Calculated properties

| formula | space group | case | method | remark | result |
|---|---|---|---|---|---|
| Pd2Al | C2/m, #12 | - | r2SCAN+SOC | - | volume 14.7 Å³ per atom |
| SrAg2GaGe | I4mm | - | r2SCAN+D3(BJ)-ATM | - | formation energy -0.36 eV per atom |
| Nb2AgC | P63/mmc, #194 | - | PET-OMat-S (machine-learned potential) | - | elastic constant C44 47.16 GPa; Poisson's ratio (Hill average) 0.312; longitudinal speed of sound in a polycrystal 5.218 km/s; transverse speed of sound in a polycrystal 2.725 km/s; elastic Debye temperature 364.5 K |
| In3Al2P2As3 | R3m, #160 | - | GAM | - | hole mass (harmonic mean over directions) 0.135 m_e |
| SrLa2Al2 | Cmmm, #65 | - | PBEsol | - | bulk modulus 28 GPa |
| SrPbSn2O6 | R3, #146 | -1.6% [0001] uniaxial strain | GLLB-SC | - | calculated band gap 4.26 eV |
| SrMgZn2Si2 | P-3m1 | - | PBEsol | - | lowest optical phonon at the zone centre (negative if imaginary) 25.86 cm⁻¹; resistivity from phonons at 300 K (in the basal plane) 53.11 μΩ cm; resistivity from phonons at 300 K (along c) 91.19 μΩ cm; electron-phonon coupling constant λ 0.522; electrons' mean free path at 300 K 5.334 nm |
| In3AlSb2As2 | R3m, #160 | +2.4% (0001) biaxial strain | MACE-MPA-0 (machine-learned potential) | - | energy relative to the unstrained cell 9.782 meV/atom; mean in-plane stress, positive in tension 2.062 GPa |
| V4WCr | P4/mmm | - | PBEsol | - | density of states within about 0.4 eV of the Fermi level 1.185 states/eV per atom; highest zone-centre vibration of the computed cell 296.6 cm⁻¹ |
| WNb2Rh3 | P4/mmm | - | LDA | - | density of states within about 0.2 eV of the Fermi level 0.778 states/eV per atom |
| Na2Pd3O4 | Immm, #71 | +2% [001] uniaxial strain | r2SCAN+D3(BJ) | - | volume 12.1 Å³ per atom |
| TiV2Ru | F-43m | - | PET-MAD-S 1.6 (machine-learned potential) | without LO-TO splitting | highest zone-center phonon frequency 274 cm⁻¹ |
| ordered CdS0.75Te0.25 | Cm, #8 | -0.5% [100] uniaxial strain | HSE06 | - | lowest optical phonon at the zone centre (negative if imaginary) 34.42 cm⁻¹ |
| MnP-type PdSi | Pnma | - | PET-OMat-S (machine-learned potential) | without LO-TO splitting | highest zone-center phonon frequency 359 cm⁻¹ |
| Ti3MoC2N2 | P4mm, #99 | - | MS1 | doubtful: it includes the strain energy of another functional's geometry | formation energy -1.06 eV per atom |
| La2RhTe | R-3m, #166 | - | v2-sregTM | - | density of states within about 0.2 eV of the Fermi level 0.639 states/eV per atom; mean Fermi velocity 4.173 10⁵ m/s |
| H2As2ZrO6 | P-3m1 | - | HSE06+D3 | - | highest zone-centre vibration of the computed cell 2345 cm⁻¹ |
| ordered Si0.25Ge0.75O2 | C2/m, #12 | - | HSE06 | - | calculated band gap 4.48 eV |
| W5Mo4 | I4/mmm, #139 | pressurized to 10 GPa | HSE06 | - | calculated band gap 0.00 eV |
| ZrHf2Se4Te2 | P3m1, #156 | in the ZrPt2Se4Te2 lattice | TM | - | density of states within about 0.2 eV of the Fermi level 0.215 states/eV per atom |
| CaMgSe2 | C2/m, #12 | - | r2SCAN | - | mean distance from Mg to its 4 nearest neighbours 2.689 Å; mean distance from Ca to its 4 nearest neighbours 2.867 Å |
| fergusonite YNbO4 | C2/c | - | LDA | - | formation energy -3.61 eV per atom |
| Ba2PtH4 | I4/mmm, #139 | - | r2SCAN | - | volume 17.5 Å³ per atom |
| Pt2AuCu5 | I4/mmm, #139 | - | HSE12 | - | density of states within about 0.2 eV of the Fermi level 0.196 states/eV per atom |
| Sc2PC | R-3m, #166 | - | MACE-MPA-0 (machine-learned potential) | - | lowest optical phonon at the zone centre (negative if imaginary) 201.2 cm⁻¹ |
| BeHgGeTe4 | I-4, #82 | - | HISS | - | mean electron effective mass 0.25 electron masses |
| Au2InBi2Sb | P-4m2, #115 | - | LDA | - | calculated band gap 0.00 eV |
| ordered ZnS0.25Se0.75 | I-42m, #121 | +1% [001] uniaxial strain | PBEsol | - | lowest optical phonon at the zone centre (negative if imaginary) 71.75 cm⁻¹; mean electronic relative permittivity 7.087; long-wavelength refractive index (mean over directions) 2.662; birefringence (extraordinary less ordinary index) 0.011 |
| helium | Pm-3n, #223 | - | RS-DDH | - | calculated band gap 24.20 eV |
| Cs2AuAs | Cmcm, #63 | - | DD-RSH-CAM | - | calculated band gap 1.82 eV |
| Cu2ZnI4 | P-42m, #111 | - | GFN1-xTB (tight binding) | - | elastic Debye temperature 162.3 K |
| RbCrF6 | R-3, #148 | - | optPBE-vdW | - | volume 15.3 Å³ per atom |